With r2SCAN+rVV10, we obtain for antipolar orthorhombic (Pbca) HfO2 with Sn on 6.25% of the cation sites (clamped to the polar phase's (001) plane at -2% biaxial strain, in its own lowest orientation, one quasi-random Hf30Sn2O64 cell) a CN_eff(Sn) of 6.8, an average first-shell bond length of Sn of 2.129 Å, a CN_eff(Hf) of 6.8, an average first-shell bond length of Hf of 2.135 Å, a CN_eff(O) of 3.4 and an average first-shell bond length of O of 2.132 Å.